formula; system; method; remark; result
Mo(CO)6 adsorbed on Si(111), with one Cl on each top Si atom; coverage 0.87 per nm², intact; RPBE-D3//r2SCAN+rVV10; not checked against measurements; adsorption energy (negative if bound) -0.31 eV
CH3Cl on θ-CuAl2(101), Al/Cu termination; -; optB88-vdW//rev-vdW-DF2; the same calculation in rev-vdW-DF2 missed its lab check; "adsorption energy (negative if bound) -0.34 eV; formation energy (against CH4(g), HCl(g) and H2(g)) 0.49 eV"
EtOH adsorbed on Ge(111), with one H on each top Ge atom; molecular adsorption, coverage 0.80 nm⁻²; HSE06-D3//r2SCAN+rVV10; not checked against measurements; adsorption energy (negative if bound) -0.26 eV
NH2 adsorbed on bare C(100)-(2×1), symmetric-dimer reconstruction; molecular adsorption, coverage 0.99 nm⁻²; RPBE-D3//r2SCAN+rVV10; the same calculation in r2SCAN+rVV10 missed its lab check; adsorption energy (negative if bound) -3.38 eV
MgCp2 adsorbed on α-cristobalite SiO2(101) with 4.9 F per nm²; molecular adsorption, coverage 0.61 nm⁻²; RPBE-D3//r2SCAN+rVV10; not checked against measurements; adsorption energy (negative if bound) -0.39 eV
Mo(N(CH3)2)4 adsorbed on Mo(321) precovered with 5.4 CH3 per nm²; surface cell area 1.67 nm²; rev-vdW-DF2; "this method missed its lab check on clean surfaces; the layer rearranges into a higher form than its reference, and a lower one may exist; the search may have missed a lower arrangement of the layer"; adsorption energy (negative if bound) -2.22 eV
SiH3(NiPr2) adsorbed on GaN(0001) with OH on 3/4 of the top Ga atoms and H2O on the remaining 1/4; molecular adsorption, coverage 0.95 nm⁻²; HSE06-D3//r2SCAN+rVV10; "not checked against measurements; the slab has an unscreened polarization field; the surface is metastable, as it has a lower form"; adsorption energy (negative if bound) -0.58 eV
Sn(NMe2)4 adsorbed on hydroxylated rutile SnO2(110), with 4.7 terminal OH and 4.7 bridging OH per nm²; molecular adsorption, coverage 0.78 nm⁻²; RPBE-D3//r2SCAN+rVV10; "not checked against measurements; depends on the slab's thickness; at best metastable, as a reacted form is lower in r2SCAN+rVV10"; adsorption energy (negative if bound) -0.93 eV
SiH3(NMe2) adsorbed on bare TaC(100); coverage 0.78 per nm², intact; r2SCAN+rVV10; this method missed its lab check; adsorption energy (negative if bound) -2.21 eV
TiCpCl3 adsorbed on Si-terminated C54-TiSi2(111) precovered with 8.8 Si per nm²; surface cell area 1.82 nm²; RPBE//rev-vdW-DF2; "the same calculation in rev-vdW-DF2 missed its lab check on clean surfaces; the search may have missed a lower arrangement of the layer"; adsorption energy (negative if bound) 0.30 eV
Si3H8* on Si-terminated IrSi(011) (b < a < c) at a preadsorbed Si coverage of 7.6 nm⁻²; surface cell area 1.57 nm²; optB88-vdW//rev-vdW-DF2; the same calculation in rev-vdW-DF2 missed its lab check on clean surfaces; adsorption energy (negative if bound) -0.68 eV
IrCl(CO)3* on Al/Ir-terminated IrAl(110) precovered with 2.0 CH3CH(CH2)CH3/nm²; surface cell area 1.02 nm²; r2SCAN+rVV10//rev-vdW-DF2; "the same calculation in rev-vdW-DF2 missed its lab check on clean surfaces; a bond is so stretched that an adsorbate may be little more than its pieces; an adsorbed state may be short-lived; it may split as it lands"; adsorption energy (negative if bound) -4.05 eV
Co(CO)3(NO)* on Co/Si-terminated CoSi(100) precovered with 2.6 N(CH3)2/nm²; surface cell area 1.17 nm²; RPBE//rev-vdW-DF2; "the same calculation in rev-vdW-DF2 missed its lab check on clean surfaces; a pose with a barely broken bond is lower; an adsorbed state may be short-lived; it may split as it lands"; adsorption energy (negative if bound) 0.10 eV
O2 adsorbate on the Ir(211) slab with a pre-existing adlayer of 1.6 Cp rings/nm²; surface cell area 1.82 nm²; optB88-vdW//rev-vdW-DF2; the same calculation in rev-vdW-DF2 missed its lab check on clean surfaces; adsorption energy (negative if bound) -2.64 eV
Si-precovered Rh(211) (3.7 Si per nm²) with adsorbed RhCl(CO)2; surface cell area 1.07 nm²; RPBE//rev-vdW-DF2; "the same calculation in rev-vdW-DF2 missed its lab check on clean surfaces; a bond is so stretched that an adsorbate may be little more than its pieces; a ligand is bound by another atom than usual; an adsorbed state may be short-lived; it may split as it lands"; adsorption energy (negative if bound) -2.84 eV
adsorbed Si3H8 on the silicon-terminated (10-12) surface of NbSi2 already bearing 7.8 CH3 per square nanometer; surface cell area 1.53 nm²; r2SCAN+rVV10//rev-vdW-DF2; "the same calculation in rev-vdW-DF2 missed its lab check on clean surfaces; the surface itself rearranges; it may split as it lands; may include a further rebuilding of the surface"; adsorption energy (negative if bound) -0.41 eV